We ran TASK on CdZn2S2Se in P3m1 and found that its hole effective mass (harmonic mean over directions) is 0.563 m_e.
We ran r²SCAN on orthorhombic potassium vanadium oxide (KV₂O₅) in Pmmn (remark: doubtful) and found that its hole effective mass (harmonic mean over directions) is 4.524 m_e.
When cubic lanthanum aluminum oxide (-1.5% strain applied along the [110] axis) is calculated with PBE+D3(BJ) (remark: doubtful), the hole effective mass (harmonic mean over directions) is 0.858 m_e.
When tetragonal lead gold oxide (PbAu₂O₄) in I4₁/a is calculated with GGA-PBE, the hole effective mass (harmonic mean over directions) is 1.994 m_e.
We ran PW91 on a 2D sheet of ordered W₀.₇₅Mo₀.₂₅S₁.₇₅Te₀.₂₅ (under an in-plane biaxial strain of +1.2%) and found that its hole effective mass (harmonic mean over directions) is 2.216 m_e.
We ran SCAN on monoclinic C3 Ge1 O8 in C2 and found that its hole effective mass (harmonic mean over directions) is 2.081 m_e.
When tetragonal ordered Ga₀.₅Al₀.₅P₀.₂₅As₀.₇₅ in P-4m2 ((001)-plane biaxial strain: -0.5%) is calculated with GGA-PBEsol, the hole effective mass (harmonic mean over directions) is 0.192 m_e, the strain energy Es is 0.402 meV/atom and the mean biaxial stress (tension positive) is -0.589 GPa.
When triclinic lithium gallium molybdenum oxide (LiGaMo₂O₈) in P-1 ((010)-plane biaxial strain: -1.2%) is calculated with GGA-PBEsol (remark: doubtful: two programs disagree under PBEsol), the hole effective mass (harmonic mean over directions) is 5.266 m_e.
We ran GGA-PBE on Be3ZnO3S in Pm (remark: doubtful) and found that its hole effective mass (harmonic mean over directions) is 0.587 m_e.
When trigonal S2 Se1 Sn2 Zn1 in P3m1 is calculated with PW91, the hole effective mass (harmonic mean over directions) is 0.858 m_e.
When TiSiO4 in Cmmm is calculated with GGA-PBE, the hole effective mass (harmonic mean over directions) is 1.859 m_e.
We ran GGA-PBEsol on trigonal strontium calcium fluoride (SrCa₂F₆) in P-3m1 and found that its hole effective mass (harmonic mean over directions) is 2.243 m_e, its polycrystalline shear modulus in the Voigt-Reuss-Hill approximation is 37.63 GPa, its E_Hill is 97.74 GPa, its second-order elastic constant C11 is 126.4 GPa and its second-order elastic constant C12 is 55.61 GPa.
When Sr3HfZrO7 in I4mm is calculated with GGA-PBEsol, the hole effective mass (harmonic mean over directions) is 1.367 m_e.
When trigonal ordered GaP₀.₂₅As₀.₇₅ in P3m1 (at a pressure of 6 GPa) is calculated with TASK, the hole effective mass (harmonic mean over directions) is 0.230 m_e.
When monoclinic ordered Mg₀.₂₅Zn₀.₇₅O in Cm ((001)-plane biaxial strain: +1.5%) is calculated with GGA-PBEsol, the hole effective mass (harmonic mean over directions) is 0.596 m_e.
When Cd3SeTe2 in Imm2 (+2.4% shear strain between [010] and [100]) is calculated with GGA-PBEsol, the hole effective mass (harmonic mean over directions) is 0.129 m_e, the strain energy Es is 0.495 meV/atom and the shearing stress is 0.214 GPa.
When tetragonal zirconium tungsten oxide (ZrWO₅) in I4mm is calculated with GGA-PBE (remark: doubtful), the hole effective mass (harmonic mean over directions) is 1.574 m_e.
When gallium monophosphide (GaP) is calculated with WC, the hole effective mass (harmonic mean over directions) is 0.201 m_e. Experiment gives GaP (F-43m) a hole mass of 0.5 m_e (mean value).
When SrPbZr2O6 in I-42m is calculated with GGA-PBEsol (remark: doubtful), the hole effective mass (harmonic mean over directions) is 1.652 m_e.
When tetragonal barium tin titanium oxide (Ba₂SnTiO₆) in P4/mmm ((001)-plane biaxial strain: -3%) is calculated with LDA (remark: doubtful), the hole effective mass (harmonic mean over directions) is 1.373 m_e.
When rhombohedral ordered Ge₀.₄Si₀.₆ in R3m is calculated with r²SCAN, the hole effective mass (harmonic mean over directions) is 0.164 m_e.
When Janus SnSSe in P3m1 is calculated with LDA (VWN), the hole effective mass (harmonic mean over directions) is 0.663 m_e.
When monoclinic calcium cadmium oxide (Ca₅CdO₆) in Cm is calculated with GGA-PBE, the hole effective mass (harmonic mean over directions) is 2.097 m_e.
We ran GGA-PBE on monoclinic potassium scandium silver sulfide (KSc₂AgS₄) in P2/m and found that its hole effective mass (harmonic mean over directions) is 0.456 m_e.